First-principles data

first transition state in the aqueous oxidation of the Si-H bond of SiH2(OH)-H by HO2⁻, 3 further explicit waters, etchant at 1 mol/L, multistep oxidation; at this point: Si-O forms; B3LYP-D4/C-PCM; silicon–hydrogen separation along the bond to the leaving group 1.484 angstrom; modulus of the imaginary frequency ω<sub>i</sub> 88 1/cm; bond-forming Si–O distance 2.478 angstrom; angle of the bond being formed to the leaving-group bond 75 deg
the first transition state in the aqueous oxidation of the Si-H bond of Si(OH)3-H by H2O2 with HCl, 3 further explicit waters, etchant at 1 mol/L, its parts already together, multistep oxidation; at this point: Si-O forms and 2 H transfers; B3LYP-D4/C-PCM; silicon–hydrogen separation along the bond to the leaving group 1.467 angstrom; modulus of the imaginary frequency ω<sub>i</sub> 314 1/cm; bond-forming Si–O distance 1.858 angstrom; angle of the bond being formed to the leaving-group bond 91 deg
transition state of the gas-phase oxidative addition Ir(acac)(cod) + SiH2Cl2 → IrH(SiHCl2)(acac)(cod), singlet path; acac: acetylacetonate, cod: 1,5-cyclooctadiene; ωB97X-D3(BJ); interatomic distance R(Si-H) of the cleaving bond 1.49 angstrom; Si–H Mayer BO (bond being broken) 0.82; r(Ir–Si) for the bond being formed 2.87 angstrom; Ir–Si Mayer bond order (forming bond) 0.25; r(Ir–H) for the bond being formed 2.10 angstrom; Ir–H Mayer bond order (forming bond) 0.12
intermediate in the gas-phase formation of RuH<sub>3</sub>(SiHCl<sub>2</sub>)(PF<sub>3</sub>)<sub>3</sub> from RuH<sub>2</sub>(PF<sub>3</sub>)<sub>3</sub> and SiH<sub>2</sub>Cl<sub>2</sub> via oxidative addition, singlet state, after bond formation but before bond cleavage; ωB97X-D3(BJ); Si-H bond length (bond that breaks during the reaction) 1.89 angstrom; Mayer bond order for the silicon–hydrogen bond that undergoes cleavage in the reaction 0.30; Ru-Si bond distance (bond that forms during the reaction) 2.36 angstrom; Mayer bond order of the Ru–Si bond formed in the reaction 0.70; Ru-H bond distance (bond that forms during the reaction) 1.64 angstrom; Mayer bond order of the Ru–H bond formed in the reaction 0.60
the first intermediate in the aqueous cleavage of the Si-H bond of SiH(GeH3)(OH)-H (a cluster model of SiGe) by F⁻, 3 further explicit waters, etchant at 1 mol/L, associative path; at this point: adduct; B3LYP-D4/C-PCM; silicon–hydrogen separation along the bond to the leaving group 1.490 angstrom; interatomic distance between Si and F in the new bond 1.852 angstrom; angle between the newly formed bond and the leaving-group bond 88 deg